Q: What does HSE06 give for Ba4SeTe3 (space group #65)?
A: The calculated band gap is 2.36 eV.